Simulation summary

Within HSE06, orthorhombic AgAlO<sub>2</sub> (+0.5% axial strain in the [010] direction) is found to have an energy at which optical absorption first reaches 10 per micrometre of 4.999 eV, a reflectivity at 589 nm of 9.355 %, an index of refraction at 589 nm of 1.881, an imaginary part of the refractive index at 589 nm of 0.000, an index of refraction at 193 nm of 2.103 and an imaginary part of the refractive index at 193 nm of 0.483.
Within PBEsol, GaNi<sub>4</sub>Pt<sub>4</sub> (space group I4/mmm) is found to have an isotropic aggregate V<sub>S</sub> of 2.432 km/s and a θ<sub>D</sub> from elastic constants of 347.0 K.
Within HSE06, CdPb<sub>4</sub>S<sub>3</sub>Se<sub>2</sub> (space group I4/mmm) (ε = +2.4% along [001], all other strain components zero) is found to have an avg. NN distance r<sub>NN</sub> of 2.746 Å, a shortest Se–neighbor distance in the first coordination shell of 2.689 Å and a d<sub>max</sub> from Se to its first coordination shell of 3.496 Å.
GeSe<sub>4</sub>Sn<sub>3</sub> (space group R3m) (+1% axial strain in the [0001] direction) was studied in r²SCAN, where its atomic volume equals 27.2 Å^3/atom.
Within vdW-DF2, Al<sub>3</sub>Ru<sub>3</sub>TaTi (space group Pmm2) (remark: doubtful: it includes the strain energy of another functional's geometry) is found to have a heat of formation of -0.39 eV/atom.
Hf6ScGaN (space group F-43m) was studied in MVS, where its calculated band gap equals 0.00 eV.
ClCr<sub>2</sub>ISe<sub>2</sub> (space group Pmm2) (biaxially strained by +3% in the (001) plane) was studied in PBEsol+DMFT, where its calculated band gap equals 0.65 eV.
C14H8S2 (space group P21/c) was studied in r²SCAN+D4, where its calculated band gap equals 2.88 eV.